DFT results

1. C (Fd-3m), B on C's site next to Ge on C's site, charge 0, C3v symmetry: PBEsol at r2SCAN's lattice average B–C bond length over 3 bonds to the defect B 1.537 angstrom